DFT results

Q: What does r²SCAN give for Sr5Ca2 (space group C2/c, #15)?
A: The V/N is 52.6 Å³ per atom.